Simulation summary

When the reactant complex of the gas-phase oxidative addition Ru(CH3)Cp(CO) + HCl → RuH(CH3)CpCl(CO) (singlet spin state) is calculated with r2SCAN-D4//ωB97X-D3(BJ) (remark: not checked against measurements), the enthalpy at 298 K relative to the separated reactants is -49.6 kJ/mol.

When the reactant complex of the gas-phase protolysis Ti(N(CH3)2)4 + HCOOH → Ti(N(CH3)2)3(HCOO) + HN(CH3)2 (singlet spin state) is calculated with ωB97M-V//ωB97X-D3(BJ) (remark: not checked against measurements), the enthalpy at 298 K relative to the separated reactants is -47.7 kJ/mol.

We ran PBE0-D3(BJ)//ωB97X-D3(BJ) on the reactant complex of the gas-phase abstraction Zn(C2H5)2 + H → Zn(CH3CH)(C2H5) + H2 (doublet) (remark: not checked against measurements) and found that its enthalpy at 298 K relative to the separated reactants is -68.9 kJ/mol.

When the reactant complex of the gas-phase reaction HN(CH3)2 + Si(OCH3)(OSiH3)3 → Si(OH)(OSiH3)3 + N(CH3)3 (singlet; second reactant: a molecular model of a methoxy group; surface modeled: silica) is calculated with r2SCAN-D4//ωB97X-D3(BJ) (remark: not checked against measurements), the enthalpy at 298 K relative to the separated reactants is -26.1 kJ/mol.